When KNaNdNbO5 in P4/nmm, No. 129 is calculated with r²SCAN, the r.m.s. amplitude of thermal vibration of K along the c-axis at T = 298 K is 0.216 angstrom, the u_rms,⊥c(K, 298 K) is 0.128 angstrom, the r.m.s. amplitude of thermal vibration of Na along the c-axis at T = 298 K is 0.093 angstrom, the u_rms,⊥c(Na, 298 K) is 0.094 angstrom, the r.m.s. amplitude of thermal vibration of Nd along the c-axis at T = 298 K is 0.084 angstrom and the u_rms,⊥c(Nd, 298 K) is 0.070 angstrom.
We ran r2SCAN+rVV10 on ZnGa2Te2Se2 in P1, No. 1 and found that its d_NN(Ga–Se) is 2.43 angstrom, its d_NN(Zn–Se) is 2.46 angstrom and its d_NN(Ga–Te) is 2.61 angstrom.
We ran r²SCAN on CdSiAsP in Cc, No. 9 (temperature: 600 K) and found that its κ_L ∥ a (within one 100 nm grain) is 2.1 W/(m·K), its lattice thermal conductivity along the b axis within a single 100 nm grain is 1.8 W/(m·K) and its c-axis κ_ph within one 100 nm crystallite is 2.1 W/(m·K).
When Sr3Fe2NbO9 in P-3m1, No. 164 is calculated with r2SCAN+U (remark: has imaginary modes; may be too low, without LO-TO splitting), the phonon cut-off frequency ν_max is 835 1/cm.
When electron transport in hexagonal La2O3 is calculated with HSE06 + SOC, the Seebeck coefficient at 300 K and a carrier concentration of 1e+18 cm⁻³ is -597 uV/K, the Seebeck coefficient at 300 K and a carrier concentration of 1e+19 cm⁻³ is -401 uV/K, the Seebeck coefficient at 300 K and a carrier concentration of 1e+20 cm⁻³ is -223 uV/K and the Seebeck coefficient at 300 K and a carrier concentration of 1e+21 cm⁻³ is -106 uV/K.
When ZrTi2Ni9 in R-3m, No. 166 is calculated with r2SCAN + SOC (remark: The undoped crystal's own electrons and holes change the coefficient by 10 μV/K or more up to 10²¹ per cm³ at 300 K, up to 10²¹ at 600 K and up to 10²¹ at 900 K, and the second set's often at heavier doping and lower temperature too. Those values, of which some even have their sign reversed, hang on the overlap, and on giving electrons and holes the same relaxation time. HSE06 gives these bands no gap), the n_i(300 K) is 8.9e+20 per cm³, the n_i(600 K) is 1e+21 per cm³ and the n_i(900 K) is 1.2e+21 per cm³.
When Ba5Bi2OTe in P4/mmm, No. 123 is calculated with r2SCAN + SOC (remark: The undoped crystal's own electrons and holes change the coefficient by 10 μV/K or more up to 10¹⁸ per cm³ at 600 K and up to 10¹⁹ at 900 K, and the second set's often at heavier doping and lower temperature too. Those values hang on the gap, and on giving electrons and holes the same relaxation time. r2SCAN usually makes a gap too narrow. HSE06 gives these bands a gap of 0.39 eV), the n_i(300 K) is 3.1e+16 per cm³, the n_i(600 K) is 1.1e+18 per cm³ and the n_i(900 K) is 5.6e+18 per cm³.
We ran r²SCAN on Cr4SnS8 in F-43m, No. 216 and found that its distance to the convex hull is 16 meV/atom, its atomization energy per atom is 4.04 eV atom⁻¹, its density is 3.79 g/cc and its energy of formation including the spin-orbit interaction is -0.900 eV atom⁻¹.